First-principles data

We ran r²SCAN on Na₂PaUO₆ (space group No. 14) and found that its volume is 14 Å³/atom.

We ran HSE on C₁₇H₂₁BrO (space group No. 4) and found that its calculated band gap is 4.5 eV.